compound	space group	theory	calculated VBM–CBM gap [eV]
Cd4Te2SeS	I-4, No. 82	HSE06	1.50
monoclinic RbTaO3	-	r²SCAN	4.12
Ta2NiBe16	R3m	r²SCAN	0.00
ZnGaAlO4	Imma	DD-RSH-CAM with spin-orbit coupling	6.78
La2ZnO4	Pnma, No. 62	an optimally tuned hybrid with spin-orbit coupling	5.07
BaTe3	P-42_1m, No. 113	evGW0	1.76
Pd2B	Pnnm, No. 58	r²SCAN	0.00
Hf3Co2Zn3	Cmcm, No. 63	r²SCAN	0.00
HfRhZn	Cmcm	r²SCAN	0.00
Ti5Te8	C2/m, No. 12	r²SCAN	0.00
ZnAlAsSe	Pmn2_1, No. 31	HSE06	2.49
L21 MgNi2Sn	-	r²SCAN	0.00
ScPt2Si	Cmcm	r²SCAN	0.00
LaYN2	P4/mmm, No. 123	r²SCAN	0.00
Ge3Te2Se	P-3m1, No. 164	HSE06	0.42
Ba2CuO2Se	C2/m	HSE06	1.53